Simulation summary

K2O12Os3W (space group #8) by r²SCAN => density of states effective mass for electrons 6.6 m0, effective density of states for electrons at T = 300 K 4.3e+20 cm^-3, separation between the lowest conduction band and the next one of the same spin 0.14 eV, hole eff. mass 2.7 m0, m_h* (DOS) 6.0 m0, hole effective density of states (Nv) at 300 K 3.7e+20 cm^-3
RbTlGeS3 (space group C2/m) by r2SCAN+rVV10 => density of states effective mass for electrons 1.7 m0, effective density of states for electrons at T = 300 K 5.4e+19 cm^-3, CB1–CB2 separation 0.91 eV, hole eff. mass 1.2 m0, m_h* (DOS) 2.7 m0, hole effective density of states (Nv) at 300 K 1.1e+20 cm^-3
barium titanium trisulfide (BaTiS3) (space group #36) by r²SCAN => density of states effective mass for electrons 0.52 m0, effective density of states for electrons at T = 300 K 9.5e+18 cm^-3, CB1–CB2 separation 1.15 eV, hole eff. mass 0.75 m0, m_h* (DOS) 0.76 m0, hole effective density of states (Nv) at 300 K 1.7e+19 cm^-3
Ca3F2Sn (space group #63) by r²SCAN => density of states effective mass for electrons 1.5 m0, effective density of states for electrons at T = 300 K 4.5e+19 cm^-3, CB1–CB2 separation 0.22 eV, hole eff. mass 1.5 m0, m_h* (DOS) 3.9 m0, hole effective density of states (Nv) at 300 K 1.9e+20 cm^-3
Ba3Bi2 (space group #164) by r2SCAN+rVV10 => density of states effective mass for electrons 0.61 m0, effective density of states for electrons at T = 300 K 1.2e+19 cm^-3, CB1–CB2 separation 1.19 eV, hole eff. mass 0.30 m0, m_h* (DOS) 0.41 m0, hole effective density of states (Nv) at 300 K 6.7e+18 cm^-3
CaCdCl6Mg (space group #163) by r2SCAN+rVV10 => density of states effective mass for electrons 0.54 m0, effective density of states for electrons at T = 300 K 9.9e+18 cm^-3, CB1–CB2 separation 0.43 eV, hole eff. mass 6.8 m0, m_h* (DOS) 11 m0, hole effective density of states (Nv) at 300 K 9.1e+20 cm^-3
AgAsK2 (space group #63) by r2SCAN+rVV10 => density of states effective mass for electrons 0.58 m0, effective density of states for electrons at T = 300 K 1.1e+19 cm^-3, CB1–CB2 separation 0.15 eV, hole eff. mass 2.8 m0, m_h* (DOS) 2.9 m0, hole effective density of states (Nv) at 300 K 1.2e+20 cm^-3
GeK2Se3 (space group #12) by r2SCAN+rVV10 => density of states effective mass for electrons 0.96 m0, effective density of states for electrons at T = 300 K 2.3e+19 cm^-3, CB1–CB2 separation 0.88 eV, hole eff. mass 1.4 m0, m_h* (DOS) 2.9 m0, hole effective density of states (Nv) at 300 K 1.2e+20 cm^-3
H4Na2O7Te2 (space group #2) by r²SCAN => density of states effective mass for electrons 3.9 m0, effective density of states for electrons at T = 300 K 2e+20 cm^-3, CB1–CB2 separation 0.10 eV, hole eff. mass 4.9 m0, m_h* (DOS) 7.1 m0, hole effective density of states (Nv) at 300 K 4.7e+20 cm^-3
CsLiSbCl6 (space group P312) by r2SCAN+rVV10 => density of states effective mass for electrons 4.5 m0, effective density of states for electrons at T = 300 K 2.4e+20 cm^-3, separation between the lowest conduction band and the next one of the same spin 3.45 eV, hole eff. mass 35 m0, m_h* (DOS) 19 m0, hole effective density of states (Nv) at 300 K 2.1e+21 cm^-3
I5K3Na2 (space group #71) by r2SCAN+rVV10 => density of states effective mass for electrons 0.32 m0, effective density of states for electrons at T = 300 K 4.4e+18 cm^-3, CB1–CB2 separation 1.00 eV, hole eff. mass 2.7 m0, m_h* (DOS) 3.0 m0, hole effective density of states (Nv) at 300 K 1.3e+20 cm^-3
pyrochlore F6Hg2Ni2O by r2SCAN+U => density of states effective mass for electrons 0.43 m0, effective density of states for electrons at T = 300 K 7e+18 cm^-3, separation between the lowest conduction band and the next one of the same spin 3.24 eV, hole eff. mass 2.1 m0, m_h* (DOS) 2.2 m0, hole effective density of states (Nv) at 300 K 8e+19 cm^-3